Simulation summary

- Sc₂TaNbO₈ in I4̄, no. 82: PBE (remark: doubtful: the cell and its end members may not have kept one structure) energy of mixing from ScTaO4 and ScNbO4 in the I41/a structure 0.268 meV/atom